{"formula": "H-covered Si(111)", "case": "reaction GeCl4(g) + H* → GeCl3* + HCl(g) (exchange with a surface group; the two bonds swap partners) at a surface Si atom, 1.15 nm² cell", "xc": "HSE06-D3(BJ)//r2SCAN+rVV10", "remark": "not checked against measurements", "activation energy from the adsorbed state [eV]": 2.23, "E_TS − E(separated reactants) [eV]": 1.80, "reverse reaction barrier relative to the adsorbed product state [eV]": 2.48, "max(E_j − E_i) over all states i and later states j of the reaction path, including the desorbed state [eV]": 2.23}
{"formula": "gaseous EtNH2", "case": "name: ethylamine", "xc": "binary-encounter-Bethe (BEB) theory on G0W0 levels//ωB97X-D3(BJ)", "remark": "not checked against measurements", "electron energy at the peak of the ionisation cross section [eV]": 76}
{"formula": "lone Mo adatom on the In-alloyed Al(111) surface, with In in 25% of top-layer sites", "xc": "transition-state theory on RPBE", "remark": "not checked against measurements; the adatom is metastable, as it's lower once it enters or rearranges the surface; functionals disagree on its spin; the added element's arrangement is assumed; the prefactor is assumed, and may be tenfold off", "single-path rate of place exchange between adatom and surface atom at 25 °C [s⁻¹]": 0.76, "single-path rate of place exchange between adatom and surface atom at 100 °C [s⁻¹]": 370, "single-path rate of place exchange between adatom and surface atom at 250 °C [s⁻¹]": 480000, "single-path rate of place exchange between adatom and surface atom at 400 °C [s⁻¹]": 2.7e+07}
{"formula": "orthorhombic SrBi2Ta2O9", "sg": "Cmc2_1, orthorhombic", "case": "As atom occupying an O lattice site, 8b site, CN = 1 (Ta), d_avg = 1.89 Å", "xc": "r2SCAN", "nearest-neighbour distance d_NN of As (neighbour: O), charge +7 [Å]": 1.69, "Δr(As) from the lattice site, q = +7 [Å]": 1.64, "nearest-neighbour distance d_NN of As (neighbour: O), charge +5 [Å]": 1.74, "Δr(As) from the lattice site, q = +5 [Å]": 1.04, "nearest-neighbour distance d_NN of As (neighbour: O), charge +3 [Å]": 1.79, "Δr(As) from the lattice site, q = +3 [Å]": 1.23}
{"formula": "vitreous Ga2O3", "case": "reaction Ga-O + NH3 → Ga-NH2 + H-O of one molecule with one Ga-O bond, for one representative 1.88 Å Ga–O bond, attacked Ga coordinated by 4 O, leaving O by 3 Ga, at 123° and 136° to the breaking bond", "xc": "r2SCAN+rVV10", "remark": "a learned potential made the glass; other bonds change too", "change in zero-point energy on forming the prereaction complex from the gas-phase molecule and the empty glass [eV]": 0.17}
{"formula": "amorphous In-Ga oxide (In:Ga = 2:1)", "case": "In atom (bonded to 6 O at 2.13 to 2.48 Å), defect-free, quenched sample 6", "xc": "r2SCAN", "remark": "such values missed their lab check, which had only other elements; a learned potential made the glass", "nuclear quadrupole interaction constant C_Q(¹¹⁵In) [MHz]": 244, "quadrupolar asymmetry": 0.19}
{"formula": "(CH3)3CNH2 adsorbed on Ru(0001) precovered with 1.3 cod per nm²", "case": "1.59 nm² cell, cod: 1,5-cyclooctadiene", "xc": "r2SCAN+rVV10//rev-vdW-DF2", "remark": "the same calculation in rev-vdW-DF2 missed its lab check on clean surfaces; the clean surface's cell may differ in width", "ΔΔE_ads vs. clean surface (positive = weaker binding) [eV]": 0.25}
{"formula": "a-In-Zn-O (cation ratio In:Zn = 1:3)", "case": "In atom (bonded to 5 O; to 6 O without the defect; 2.50 Å from the defect) at an O vacancy (charge +2; the missing O was bonded to 1 In and 3 Zn; nearest metals Zn at 2.1 Å, Zn at 2.1 Å, In at 2.5 Å, Zn at 2.8 Å and In at 3.3 Å)", "xc": "LAK on r2SCAN geometries", "remark": "such values missed their lab check, which had only other elements; a learned potential made the glass; the sign means little, as η is near 1", "nuclear quadrupole interaction constant C_Q(¹¹⁵In) [MHz]": -256}
{"formula": "acid hydrolysis of the Si–Ge bond in the SiGe cluster model SiH3-GeH3 by aqueous H3O⁺", "case": "3 extra explicit H2O, [etchant] = 1 M, direct route, no adduct", "xc": "PBE0-D3(BJ)/SMD//B3LYP-D4", "remark": "this method missed its lab check; the change with temperature is unreliable; probably too high, as the hydronium must stay beside the bond; ωB97M-V's barriers for Ge and SiGe are far above those from measured etch rates", "common logarithm of the transition-state theory (TST) rate per bond per second in 1 molar etchant at 80 °C": -11.6, "common logarithm of the transition-state theory (TST) rate per bond per second in 1 molar etchant at 160 °C": -8.8}
{"formula": "the reactant complex of the gas-phase protolysis Zr(NH2)F3 + NH3 → Zr(NH2)2F2 + HF", "case": "singlet", "xc": "ωB97X-D3(BJ)", "entropy relative to the separated reactants at 298 K and 1 bar [J/(mol K)]": -145.6, "Hirshfeld charge of the first reactant fragment [e]": -0.27}
{"formula": "Rh(111) (clean surface)", "case": "ordered monolayer of the carboxylic acid C7HF5O2 (R-COOH → RCOO* + ½ H2, R = pentafluorophenyl), 4.02 molecules/nm², 2 per cell", "xc": "rev-vdW-DF2", "remark": "not checked against measurements", "average reaction energy per adsorbate (uncoated surface and gas as reference, negative = favourable) [eV]": -1.41, "monolayer formation energy per unit area from the uncoated surface and the gas (negative if favourable) [eV/nm²]": -5.7, "surface work function prior to functionalisation [eV]": 5.45}
{"formula": "O vacancy near the interface of ZrO2/SiO2 on Si(001)", "case": "located 1.8 Å into the amorphous ZrO2 film from interface 3, the second SiO2/ZrO2 interface, bonded to 3 Zr atoms", "xc": "HSE06", "remark": "one site in one model; the glass itself may hold the carrier; a lower structure may be missing; this method missed its lab check; includes rebonding", "mass-weighted displacement ΔQ between charge states +2 and +1 [amu^½ Å]": 5.9}
{"formula": "Ru adatom at a close-packed Pd(100) step", "xc": "PBEsol", "remark": "the same calculation in r2SCAN+rVV10 missed its lab check on metal adatoms; one such structure, met by chance", "adsorption energy referenced to the free atom, for the incorporated or reconstructed state [eV]": -6.377}
{"formula": "θ-Al2O3", "case": "N–vacancy defect pair (N_O–V_Al), charge -2, spin 1, on the Al site with 4 O at a mean 1.77 Å and the O site with 3 Al at a mean 1.83 Å, about Cs symmetry, nucleus: O with 3 Al at 1.76 to 1.85 Å, 2.7 Å from the atom with the most spin, mean of 2 alike", "xc": "r2SCAN on HSE06 geometries", "e²qQ/h for ¹⁷O [MHz]": 3.90, "spin-up minus spin-down electron count in the atom's Voronoi cell [electrons]": 0.024}
{"formula": "alpha-quartz SiO2", "case": "N–H defect pair (N_O–H_i), net magnetization 1 μB (q = -1), 0 μB (q = -2), metastable geometry for q = -2", "xc": "HSE06", "remark": "one charge is never the lowest (negative U); the pair isn't bound at some charges; from an extrapolated curve; such values missed their lab check", "lattice relaxation energy in charge state -2, starting from the relaxed structure of charge state -1 [eV]": 3.76}
{"formula": "V3Si in amorphous form", "case": "melt-quenched, ferromagnetic initial moments", "xc": "PBEsol", "remark": "a learned potential made the glass", "density of states at the Fermi level [states/(eV atom)]": 0.89, "energy above the Pm-3n crystal [eV/atom]": 0.257}